{"compound": "B2 TiCo", "space_group": "Pm-3m", "method": "EAM (force field)", "remark": "without LO-TO splitting", "highest Γ-point phonon frequency [1/cm]": 269}
{"compound": "HfNbZrTiO8", "space_group": "I-4", "system": "biaxially strained by +2.4% in the (001) plane", "method": "GGA-PBE", "magnetic moment per atom [μ_B/atom]": 0.04}
{"compound": "chalcopyrite AgInS2", "space_group": "I-42d", "system": "-3% (110) biaxial strain, out-of-plane dimension fixed", "method": "r2SCAN+rVV10", "orientationally averaged effective hole mass (harmonic average) [m₀]": 0.347}
{"compound": "TiNi2Sb", "space_group": "P63/mmc", "method": "r²SCAN", "remark": "doubtful: it includes the strain energy of another functional's geometry", "ΔHf [eV per atom]": -0.43}